crystal, method, remark, Cahill-Watson-Pohl minimum thermal conductivity at T = 300 K [W/m·K], high-temperature limit of the Cahill-Pohl minimum thermal conductivity [W/m·K], longitudinal sound speed c_L [km s⁻¹], transverse speed of sound [km s⁻¹]
"amorphous silicon-tellurium-selenium-sulfur (18 at.% Si, 15 at.% Te, 39 at.% Se and 28 at.% S)", r2SCAN+rVV10, a learned potential made the glass; its conductivities tend to be high, 0.27, 0.27, 2.28, 1.20
a-Ta-Si-Ti-O (cation ratio Ta:Si:Ti = 63:24:13), r2SCAN+rVV10, a learned potential made the glass, 0.80, 0.86, 4.22, 2.37
a-Zr-Pb-Ti-O (cation ratio Zr:Pb:Ti = 50:25:25), r2SCAN+rVV10, a learned potential made the glass, 0.82, 0.90, 4.59, 2.40
a-Li13.3O60Ge26.7, r2SCAN+rVV10, a learned potential made the glass, 0.89, 0.98, 4.41, 2.52
a-Zn-Si-Ga-O (cation ratio Zn:Si:Ga = 55:30:15), r2SCAN+rVV10, a learned potential made the glass, 0.97, 1.1, 5.18, 2.71
a-Ti-Hf-Pb-O (cation ratio Ti:Hf:Pb = 61:31:8), r2SCAN+rVV10, a learned potential made the glass, 0.99, 1.1, 5.18, 2.70
amorphous Zr65Ta29Hf6 oxide, r2SCAN+rVV10, a learned potential made the glass, 0.96, 1.1, 5.18, 2.70
a-Si30.2Y7.1B2O34.7N26.1, r2SCAN+rVV10, a learned potential made the glass, 1.2, 1.5, 6.91, 3.96
a-Bi-Pb-Ba-O (cation ratio Bi:Pb:Ba = 43:37:20), r2SCAN+rVV10, a learned potential made the glass, 0.34, 0.34, 2.27, 1.25
a-Al-Si-K-O (cation ratio Al:Si:K = 51:39:10), r2SCAN+rVV10, a learned potential made the glass, 1.1, 1.3, 6.25, 3.55
a-ITO (In:Sn = 52:48), r2SCAN+rVV10, a learned potential made the glass, 0.92, 1.0, 5.08, 2.56
amorphous Hf50La39Si11 oxynitride with 47% N, r2SCAN+rVV10, a learned potential made the glass, 0.78, 0.85, 4.56, 2.36
a-Zn-Hf-O (cation ratio Zn:Hf = 75:25), r2SCAN+rVV10, a learned potential made the glass, 0.91, 1.0, 4.83, 2.39
a-SiB0.186C0.243 (mass density 2.314 g cm⁻³), r2SCAN+rVV10, a learned potential made the glass, 1.2, 1.5, 8.16, 4.89
a-Ta-Al-Ge-O (cation ratio Ta:Al:Ge = 60:24:16), r2SCAN+rVV10, a learned potential made the glass, 0.84, 0.92, 4.43, 2.44
a-Hf17.3Si11.4Zr8.1O42.3N20.9, r2SCAN+rVV10, a learned potential made the glass, 1.0, 1.2, 5.47, 2.92